r2SCAN+rVV10 predicts that MgZnS2 in Pna21 (temperature: 300) has a lattice thermal conductivity along the most conductive direction at 300 K (BTE, r2SCAN) of 13.68 W/m-K, an isotopically pure average lattice thermal conductivity at 300 K (r2SCAN, BTE) of 12.98 W/m-K, a four-phonon contribution to the total scattering rate of heat-carrying phonons at 300 K (BTE, r2SCAN) of 9.0 %, a Λ50 at 300 K (phonon BTE, r2SCAN) of 176.3 nm, a BTE-calculated LTC along the a axis at 300 K using r2SCAN of 11.71 W/m-K and a κL along b at 300 K (r2SCAN, phonon BTE) of 12.32 W/m-K.
r2SCAN+D4 gives BiAuSe in No. 29 a calculated density of 9.85 g/cm^3 and an energy relative to competing phases of 103 meV per atom.
r2SCAN predicts that Sr3YIr8 in P-4m2 has a calculated density of 13.93 g/cm^3, an energy relative to competing phases of 28 meV per atom, a crystal binding energy relative to isolated atoms of 6.02 eV/atom and a density of states at the Fermi energy of 0.69 per eV per atom.
r2SCAN predicts that NdB in No. 63 (remark: 4f moments left out) has a magnetization M of 0.00 Bohr magnetons per atom.
r2SCAN+rVV10 gives La2BiTe5 in Amm2 a magnetization M of 0.00 Bohr magnetons per atom.
r2SCAN+rVV10 gives hafnium lead carbide MAX phase an atomic volume of 17.8 Å3/atom.
r2SCAN+rVV10 gives Th3SiBi2 in No. 70 an atomic volume of 31.6 Å3/atom.
Boltzmann equation in r2SCAN predicts that half-Heusler LiMgSb in No. 216 has a wave-like tunneling fraction of the lattice thermal conductivity at 300 K from the Boltzmann transport equation with r2SCAN of 0.85 %, a κph anisotropy ratio (max/min, 300 K, r2SCAN-BTE) of 1.00, a r2SCAN phonon thermal conductivity κph in the direction of poorest heat conduction at 300 K of 10.7 W/m-K, a r2SCAN Boltzmann-equation mean phonon linewidth relative to frequency at 300 K of 1.59 % and a lattice thermal conductivity (κxx + κyy + κzz)/3 at 300 K (r2SCAN, BTE) of 10.70 W/m-K.